First-principles data

* CoCuC8N12 in Cmmm: HSEsol (remark: not the ground state; doubtful: it includes the strain energy of another functional's geometry) enthalpy of mixing ΔH_mix from the P42/mnm end members CuC4N6 and CoC4N6 14.24 meV/atom